DFT results

DFT-LDA predicts that body-centered cubic niobium has a lattice constant a of 3.246 Å. In the lab, it shows a = 3.3 Å (293 K, X-ray diffraction).
PBE+D3(BJ) predicts that a (11-20) slab of trigonal ordered GaAs0.5Sb0.5 [No. 156] (8.4 Å thick layer) (remark: doubtful: it includes the strain energy of another functional's geometry) has a surface energy of 0.6 J/m².